First-principles data

Task: estimate the r2SCAN on HSE06 geometries result for the Zn-Al pair (Zn_Ga–Al_Ga) in wurtzite gallium nitride (charge 0, spin 1/2, about C1 symmetry, nucleus: Ga with 4 N at 1.93 to 1.96 Å, 1.95 Å from the atom with the most spin, the highest in isotropic coupling's size of 3 such).
Answer: ⁶⁹Ga nuclear quadrupole coupling eQV_zz/h 11.0 MHz and atomic spin population (Voronoi partitioning) -0.004 electrons

Task: estimate the PBEsol on HSE06 geometries result for Pt substituting for Ga (Pt_Ga) in beta-gallium oxide (C2/m, No. 12) (charge 0, spin 1/2, on the Ga site with 6 O at a mean 2.00 Å, about C1 symmetry, nucleus: Ga with 6 O at 1.94 to 2.06 Å, 3.1 Å from the atom with the most spin) (remark: the sign means little, as η is near 1).
Answer: ⁶⁹Ga nuclear quadrupole coupling eQV_zz/h 6.59 MHz